DFT results

Calculations on SiMe3Cl adsorbed on β-Si3N4(0001) with 6.0 NH2 and 6.0 NH per nm² (non-dissociative adsorption, θ = 0.67 nm⁻²) with RPA@PBEsol//r2SCAN+rVV10 (remark: not checked against measurements) yield a ΔE_ads (negative means binding) of -0.31 eV.
Calculations on (10-11)[1-210] symmetric tilt grain boundary in hcp Re with r2SCAN (remark: not checked against measurements) yield a work of separation into two free surfaces of 6.80 J/m².
With HSE06, we obtain for monoclinic P21/c Hf0.5Zr0.5O2 doped with 6.25% C on the cation sites (no applied stress, one SQS realization with cell contents Hf15Zr15C2O64) (remark: not checked against measurements) a computed electronic band gap (counting any defect levels) of 5.57 eV.
Calculations on a full inhibitor layer of ethanol (bound by EtOH → C2H5O* + ½ H2) on bare Ru(0001) (1.57 nm² cell, 5.7 molecules per nm²) with r2SCAN+rVV10 (remark: this method missed its lab check on layers' densities and losses) yield a mean per-molecule reaction energy (ΔE) of -0.89 eV and a reaction energy of putting back the most weakly held molecule of -0.67 eV.
Calculations on an ordered monolayer of the phosphonic acid C8H19O3P (R-PO(OH)2 → RPO3H* + H*, R = octyl, H* on a surface anion) on bare rutile TiO2(110) with r2SCAN+rVV10 on rev-vdW-DF2 geometries (remark: not checked against measurements; sensitive to the slab's thickness; a small difference, which magnifies errors; at one density or more, protons moved, so the layer isn't quite the equation's product) yield a differential reaction energy per molecule from 2.61 to 3.49 molecules/nm² (negative = favorable) of -2.5 eV.
With BEEF-vdW on rescaled rev-vdW-DF2 geometries, we obtain for the As_Ir defect 0.8 Å beneath the Si-terminated (011) surface of IrSi (axis convention b < a < c, As relaxes away from the substitutional site) (remark: the same calculation in rev-vdW-DF2 missed its lab check on pure metals; metastable, as the impurity lies lower away from the site; reference state: a whole plane shifted sideways, so it may depend on the slab's size) an E_seg (vs. equivalent site 3.5 Å deep, negative when this site is preferred) of -1.33 eV.
Calculations on interstitial C in 4H-SiC (P63mc) (4H polytype, charge -2, on the C site with 4 Si at 1.89 Å, atom: Si with 4 C at 1.70 to 1.89 Å, 1.7 Å from the defect) with PBEsol ΔSCF on r2SCAN geometries (remark: such values missed their lab check; the frozen core may make Si's shifts 10 to 20% too large) yield a Si 2p BE shift referenced to the same crystallographic site in the pristine host of -1.88 eV and a Si 2p core-level shift with respect to the site-averaged pristine bulk value of -1.86 eV.
With HSE06 (partly with r2SCAN force constants) + T-matrix and Boltzmann transport, we obtain for Sn on As's site in zinc-blende AlAs (F-43m) (charge -1, no free-carrier scattering) (remark: the same calculation in r2SCAN missed its lab check on dopants that give free carriers; the defect's scattering is probably a little low) a κL at 300 K with 1 × 10¹⁷ defects/cm³ of 99.8 W m⁻¹ K⁻¹, a phonon thermal conductivity at 300 K and a defect density of 1 × 10¹⁸ cm⁻³ of 97.5 W m⁻¹ K⁻¹, a lattice thermal conductivity at 300 K for a defect concentration of 1 × 10¹⁹ cm⁻³ of 81.6 W m⁻¹ K⁻¹, a 300 K lattice thermal conductivity at a defect density of 1E20 cm-3 of 43.8 W m⁻¹ K⁻¹ and a 300 K lattice thermal conductivity at a defect density of 1E21 cm-3 of 17.5 W m⁻¹ K⁻¹.
With ωB97X-D3(BJ), we obtain for gaseous Si5H12⁺ (doublet, cation of: neopentasilane) a Hirshfeld charge at the Si center of 0.10 e, a least positive Hirshfeld charge on one silyl ligand of 0.18 e, a most positive Hirshfeld charge on one silyl ligand of 0.27 e, a Hirshfeld spin population on the central Si atom of 0.40, a lowest Hirshfeld spin population on one silyl ligand of 0.03 and a highest Hirshfeld spin population on one silyl ligand of 0.27.
Calculations on single Cu atom on free-standing ML 1H-WSe2 with a pair of nearest-neighbour vacant Se columns (at the top of the penetration barrier) with r2SCAN+rVV10 yield an out-of-plane distance from the center plane of the sheet of 0.00 angstrom, an electrons lost by Cu according to Bader charge analysis of -0.19 e, a Hirshfeld spin population of Cu, N↑ − N↓ of 0.13 Bohr magnetons, a N↑ − N↓ of 1 Bohr magnetons, a shortest copper–tungsten distance of 2.44 angstrom and a deformation energy of the sheet of 2.61 eV.
Calculations on an O atom (bonded to 4 Zn; 3.74 Å from the defect) at an O vacancy holding two H (charge +2; as one H on metal and a hydroxyl; the missing O was bonded to 4 Zn; nearest metals Zn at 2.1 Å, Zn at 2.2 Å, Zn at 2.3 Å, Zn at 2.8 Å and Zn at 3.7 Å) in a-GaZnO (Ga:Zn = 1:5) with r2SCAN (remark: such values missed their lab check; a learned potential made the glass) yield a NQCC C_Q for ¹⁷O of -3.26 MHz and an electric-field-gradient (EFG) asymmetry η of 0.60.
Calculations on a Pca2_1 ZrO2 (100) slab in vacuum (6 cation layers) (polarization along c, NH3 adsorbed on both sides, 2 per side per 26 Å² surface cell) with r2SCAN on r2SCAN+rVV10 geometries (remark: not checked against measurements; sensitive to the arrangement of H) yield an absolute electrostatic potential energy difference between the vacuum regions on either side of the slab of 0.00 eV.
Calculations on a N interstitial in ordered In0.75Al0.25As (P-43m, #215) (ordered alloy) with DD-RSH-CAM yield a nearest-neighbour distance dNN of N (neighbour: Al), charge +1 of 1.78 angstrom, a nearest-neighbour distance dNN of N (neighbour: As), charge 0 of 1.78 angstrom and a nearest-neighbour distance dNN of N (neighbour: Al), charge -1 of 1.77 angstrom.
With PBEsol, we obtain for anatase TiO2 with 1 Al for Ti and 1 interstitial H in 8 formula units (lowest arrangement found, stress-free) (remark: the same calculation in r2SCAN+rVV10 missed its lab check; these methods wrongly put other TiO2 phases below rutile) a ΔE_tot w.r.t. the rutile-type phase of -31.1 meV per formula unit.
With r2SCAN on r2SCAN+rVV10 geometries, we obtain for a C atom (bonded to 3 H and C; C-C 1.50 Å) of intact adsorbed acetylacetone (enol) on bare C54-TiSi2(001) (coverage 0.64 per nm²) (remark: the thin slab distorts; the surface is metastable, as it has a lower form) an initial-state Bader charge of C (no core hole) of 0.01 e.
Calculations on Cl⁻ production by DEA to gas-phase VOCl3 with VOCl2 as the neutral fragment with ωB97M-V//ωB97X-D3(BJ) (remark: not checked against measurements; unsure, as CCSD(T) disagrees) yield a thermodynamic threshold energy at 0 K of -0.56 eV.
With HISS, we obtain for Cl occupying the oxygen site in a-In2O3 (site: O, original bonds: In 2.09/2.14/2.21/2.27 Å, Fermi level: CBM, reference states: ½Cl2 and ½O2) (remark: a learned potential made the glass; not checked against measurements; one site in one model; includes a lasting rearrangement of the glass) a defect formation energy E^f[X^q] for q = -1 of 3.83 eV.
Calculations on the surface reaction cyclo[C(CH3)(SiH2)CHCHCHCH](ads) → MeCp(ads) + SiH2(ads) on PtSi(011) with Si termination (b < a < c setting) with RPBE//rev-vdW-DF2 (remark: not checked against measurements) yield an energy change of the surface reaction, each species adsorbed on its own of 0.18 eV.
With HSE06 + Boltzmann transport with a constant mean free path, we obtain for HfSn2 (P6222, #180) (r2SCAN lattice parameters and atomic positions) (remark: the same calculation in r2SCAN missed its lab check; the mean Hall coefficient's sign depends on the scattering that is assumed) a 295 K ordinary Hall coeff. (low field, B along a, − for electrons, + for holes) of 0.981 ×10⁻¹⁰ m³/C, a low-field ordinary Hall coefficient RH at 295 K for B ∥ c of 0.992 ×10⁻¹⁰ m³/C and a direction-averaged ordinary low-field Hall coefficient RH at 295 K (negative for electrons) of 0.985 ×10⁻¹⁰ m³/C.
Calculations on Ni(dmap)2 adsorbed on Si-terminated NiSi2(111) (dmap: 1-dimethylamino-2-propoxide) with rev-vdW-DF2 yield a nearest surface Si distance from adsorbate O of 1.82 angstrom, a C–C bond length in the adsorbate of 1.52 angstrom, a longest intra-adsorbate Ni-O bond length of 2.01 angstrom, a longest intra-adsorbate C-O bond length of 1.47 angstrom, a longest intra-adsorbate Ni-N bond length of 1.97 angstrom and a longest intra-adsorbate C-N bond length of 1.50 angstrom.
With r2SCAN+rVV10, we obtain for one triplet O2 molecule in organosilicate glass (SiCOH) with 25% of the bridging O atoms replaced by CH2 (Si32C16O48H32 supercell) (passing through a ring of 8 Si, 2 C and 6 O at one cell's bottleneck, centered 2.11 Å from the nearest atom of the glass before gas insertion, closest approach O to H 2.23 Å) (remark: not checked against measurements; the glass is a bond-switching model; the search can miss sites where the gas takes an electron or reacts) a bottleneck energy of the easiest permeation path through the glass, relative to the permeant in vacuum of 0.56 eV, an overall diffusion barrier along the optimal minimum-energy path (MEP) through the glass, referenced to the lowest-energy site of 0.85 eV and a ZPE correction to the activation energy of permeation of 0.05 eV.
Calculations on an isolated system of one neutral phosphorus atom and one neutral argon atom (lowest state found, impact parameter b = 0, vs. Ecm) with scalar-relativistic CCSD(T) (remark: not checked against measurements) yield a r_min(E = 1000 eV) of 0.4338 angstrom and a r_min(E = 3000 eV) of 0.2697 angstrom.
With LDA, we obtain for the noncentrosymmetric orthorhombic Pca2₁ polymorph of HfO2 ((111) growth plane, -3% biaxial strain) (remark: not checked against measurements) an average clamped static dielectric constant of 20.0, a static dielectric constant normal to the film at fixed strain of 21.7, an average ion-clamped dielectric constant ε∞ of 5.19, a static k value along the long a-axis at fixed strain of 17.7, an εb at fixed strain (static) of 21.5 and an εc at fixed strain (static, polar axis) of 20.6.
Calculations on Au self-diffusion in bulk fcc Au with PBEsol (remark: the same calculation in r2SCAN missed its lab check) yield an activation energy for diffusion (including any defect formation energy) of 1.29 eV.
Calculations on a Zn atom (neighbours O at 1.89, 1.92, 2.00 and 2.01 Å; nearest metal Ga at 2.73 Å; 2.33 Å from the defect) at interstitial H (charge 0; as H on metal; nearest metals Zn at 1.7 Å, Zn at 2.3 Å, Zn at 2.9 Å, Ga at 3.1 Å and In at 3.4 Å) in InGaZnO4 (amorphous, low density, 5.24 g/cm³) with r2SCAN (remark: a learned potential made the glass; this form is never the stable one in HSE06) yield a s contribution to the local spin moment in the PAW sphere of -0.003 electrons, a np↑ − np↓ within the atomic PAW sphere of -0.003 electrons and a d-projected spin population within the atomic PAW sphere of 0.006 electrons.
Calculations on the loss of one H atom from adsorbed CH3N(CH2)CH3 to the Cu(111) surface, leaving CH3N(CH)CH3* and H* with rev-vdW-DF2 (remark: not checked against measurements) yield an energy change of the surface reaction, each species adsorbed on its own of 0.52 eV.
With r2SCAN + transition-state theory with a kT/h prefactor, we obtain for an O vacancy near the interface of amorphous SiO2 on rutile SnO2(101) (0.3 Å into the rutile SnO2 from interface 1, total charge +1, reaction: H in the O vacancy → the vacancy + H on a nearby anion) (remark: one path at one site in one model; not checked against measurements) a log10 of the forward rate constant (s⁻¹) from the ZPE-corrected barrier at 125 °C of 2.0 and a log10 of the forward rate constant (s⁻¹) from the ZPE-corrected barrier at 400 °C of 6.7.
With r2SCAN, we obtain for a W interstitial in α-alumina (R-3c, #167) (ground-state configuration in each charge state) (remark: the same atoms are lower as another defect; a doubtful state; not checked against measurements) a (2+/4+) transition level above the valence band of 2.57 eV, a pressure coefficient of ε(+4/+2) − EV of -13 meV/GPa and a pressure derivative of the (+4/+2) level depth below the conduction-band minimum of 63 meV/GPa.
With HSE06-D3(BJ)//r2SCAN+rVV10, we obtain for the reaction In* + 3 F* + 3 Zn(C2H5)2(g) → In vacancy + In(C2H5)3(g) + 3 ZnF(C2H5)(g) at a top In atom (originally bonded to 6 F) on (01-12)-oriented InF3 surface (1.17 nm² supercell) (remark: r2SCAN+rVV10 missed its lab check on which materials etch) a ΔE_rxn per atom removed (overall reaction) of 3.75 eV.
Calculations on the elementary step *SiIOC(CH3)(CHC(CH3)(O)) → *acac + *SiI over RuSi(110) (CsCl-type, Ru/Si-terminated) (acac: acetylacetonate) with r2SCAN+rVV10//rev-vdW-DF2 (remark: the same calculation in rev-vdW-DF2 missed its lab check) yield an activation energy from the adsorbed reactant of 0.74 eV.
Calculations on the Cp-covered Mo3Si(110) surface terminated by Si (supercell area of 1.35 nm²) with rev-vdW-DF2 yield a work function at a coverage of 0.7 per nm² of 4.40 eV, an average Bader charge per adsorbate at a coverage of 0.7 nm⁻² of -0.52 e, a work function at a coverage of 1.5 per nm² of 4.22 eV, an average Bader charge per adsorbate at a coverage of 1.5 nm⁻² of -0.54 e, a work function at a coverage of 2.2 per nm² of 3.98 eV and an average Bader charge per adsorbate at a coverage of 2.2 nm⁻² of -0.84 e.
With r2SCAN, we obtain for Chevrel phase CaMo6S8 (r2SCAN lattice parameters and atomic positions) an average Fermi velocity of 1.69 ×10⁵ m/s.